Ge3SnC4 [Pm, no. 6] was studied in DFT (r2SCAN), where its formation energy equals 0.90 eV/atom.

Within DFT-PBEsol, CaSr3S3O [Amm2, no. 38] is found to have an electron effective mass of 0.52 m₀.

GePb10C [P3m1, no. 156] was studied in DFT-PBEsol, where its formation energy equals 0.63 eV/atom.

Within HSE12s, Sn2Ru2LaCa [P4mm, no. 99] (biaxially strained by +4.5% in the (001) plane) (remark: without LO-TO splitting) is found to have a highest optical phonon frequency at Γ of 203 cm^-1.

Ag2MgSrSi2 [P-3m1, no. 164] was studied in DFT (r2SCAN), where its V/N equals 20.8 Å³ per atom.

Ga4InRhY [P4/mmm, no. 123] was studied in SevenNet-0 (machine-learned potential), where its formation energy equals -0.57 eV/atom.

Within DFT (r2SCAN), Rh2MoTi3 [P4/mmm, no. 123] (constrained to the Ti3MoCu2 lattice) is found to have a phonon-limited in-plane resistivity ρab at 300 K of 19.84 μΩ cm, a phonon-limited resistivity along the c axis at 300 K of 33.70 μΩ cm, a dimensionless electron–phonon coupling λel-ph of 0.423 and an electron MFP at 300 K of 6.101 nm.

ZnHgTe2 [P-4m2, no. 115] (biaxially strained by -1.5% in the (001) plane) was studied in SOGGA11-X, where its computed direct gap Eg,dir equals 2.518 eV.